Crystal & Functional & C-H bond length in the transition state (breaking bond) [Å] & Magnitude of the imaginary vibrational wavenumber at the saddle point, slab kept rigid [cm⁻¹] & net charge on the adsorbate at the saddle point (Bader partitioning) [e] & Zero-point energy correction to the forward activation energy [eV] \\
\hline
C2H2* → CHC* + H* on Mo(111) & rev-vdW-DF2 & 1.56 & 989 & -1.66 & -0.12 \\
cyclo[CH2CH2CH2CH2CH2CH2]_ads → cyclo[CH2CH2CH2CH2CH2CH]_ads + H_ads at the ruthenium (10-15) surface & rev-vdW-DF2 & 1.57 & 855 & -0.11 & -0.21 \\